DFT results

DFT-PBEsol gives silver subfluoride (Ag2F) in P-3m1 a product λ⟨ω²⟩ of EPC constant and mean square phonon frequency of 91 meV² and a logarithmically averaged phonon energy ħω_log of 13.6 meV.
DFT-r2SCAN predicts that Y₂B₃H in No. 63 has a net spin moment of 0.00 μ_B/atom.
r2SCAN+rVV10 predicts that chalcopyrite FeAgSe₂ has a maximum eigenvalue of the hole effective-mass tensor of 0.92 m0, an energy separation to the next band at the valence band maximum of 0.16 eV, a minimum interband spacing to the next-higher band over near-edge electron states of 0.07 eV and a smallest energy separation to the next band among states near the valence band maximum of 0.07 eV.
DFT-HSE06 gives AuRbS in No. 63 a net spin moment of 0.00 μ_B/atom.